compound  space group  system  method  remark  ΔE_sub [eV]
tetragonal SnSSe  I41md  Bi substitutional on Sn (Bi_{Sn}), sublattice concentration 1/8  LDA  -  0.99
trigonal Mo2S2SeTe  P3m1  Br substitutional on Se (Br_{Se}), sublattice concentration 1/4  MACE-MPA-0+D3(BJ) (machine-learned potential)  -  0.56
orthorhombic TaNbN2  Pmm2  C substitutional on N (C_{N}) (next to 4 Nb and 2 Ta), sublattice concentration 1/16  PW91  doubtful: it includes the strain energy of another functional's geometry  1.96
rhombohedral InGaZnO4  R3m  Hg substitutional on Ga (Hg_{Ga}), sublattice concentration 1/4  PET-OMat-S (machine-learned potential)  -  5.40
tetragonal KMgScN2  P-4m2  In substitutional on Mg (In_{Mg}), sublattice concentration 1/8  LDA  doubtful: it includes the strain energy of another functional's geometry  2.70
monoclinic Sc4InN5  C2/m  O substitutional on N (O_{N}) (next to 1 In and 5 Sc), sublattice concentration 1/15  LDA  doubtful: it includes the strain energy of another functional's geometry  -2.74
tetragonal ScInN2  P4/mmm  O substitutional on N (O_{N}) (next to 2 In and 4 Sc), sublattice concentration 1/16  PBEsol  -  -2.55
hexagonal InGa2N3  P63mc  Fe substitutional on Ga (Fe_{Ga}) (site 1 of 2), sublattice concentration 1/12  PBE  doubtful  1.76
NaNO2  Imm2  C substituting for O, 1 in 16  PBEsol  -  3.19
orthorhombic TiO2  Pnma  Sn substitutional on Ti (Sn_{Ti}), sublattice concentration 1/8  WC  doubtful: it includes the strain energy of another functional's geometry  4.80
tetragonal HfO2  -  Zr substitutional on Hf (Zr_{Hf}), sublattice concentration 1/8  RPBE  doubtful: it includes the strain energy of another functional's geometry  -0.04
tetragonal LiPd2Tl  I4/mmm  Cd substitutional on Tl (Cd_{Tl}), sublattice concentration 1/8  LAK  doubtful: it includes the strain energy of another functional's geometry  -0.65
Nb2AlC MAX phase  -  Zn substitutional on Al (Zn_{Al}), sublattice concentration 1/8  MACE-MPA-0 (machine-learned potential)  -  0.76
tetragonal BaMn2As2  I4/mmm  La substitutional on Ba (La_{Ba}), sublattice concentration 1/5  MACE-MPA-0 (machine-learned potential)  -  -0.40
rock-salt TiN  Fm-3m  W substituting for Ti, 1 in 16  LDA  doubtful  3.52
trigonal MgZnO2  P3m1  P substitutional on O (P_{O}) (next to 3 Mg and 1 Zn), sublattice concentration 1/18  WC  doubtful: it includes the strain energy of another functional's geometry  7.32
cubic Laves phase ZrZn2  -  Ag substitutional on Zn (Ag_{Zn}), sublattice concentration 1/16  r2SCAN+rVV10  -  0.67
As4P  Cm  Sb substituting for As (site 3 of 8), 1 in 24  PBEsol+D3(BJ)  doubtful: it includes the strain energy of another functional's geometry  0.25
half-Heusler LiZnP  -  Mg substitutional on Li (Mg_{Li}), sublattice concentration 1/16  PBE  doubtful: it includes the strain energy of another functional's geometry  1.84
B2 AlRh  Pm-3m  Zn substitutional on Al (Zn_{Al}), sublattice concentration 1/16  MACE-MPA-0 (machine-learned potential)  -  1.00
tetragonal MgCuAs  P4/nmm  Be substitutional on Cu (Be_{Cu}), sublattice concentration 1/8  vdW-DF-cx  doubtful: it includes the strain energy of another functional's geometry  0.84
tetragonal Pd5InAs  P4/mmm  Sb substitutional on As (Sb_{As}), sublattice concentration 1/4  PBE  -  0.24
Na3As-type Li3P  -  Se substitutional on P (Se_{P}), sublattice concentration 1/6  r2SCAN  doubtful  -0.21
cubic Sc6MgCdC2  Fm-3m  Ga substitutional on Mg (Ga_{Mg}), sublattice concentration 1/4  PBE  doubtful: it includes the strain energy of another functional's geometry  -1.92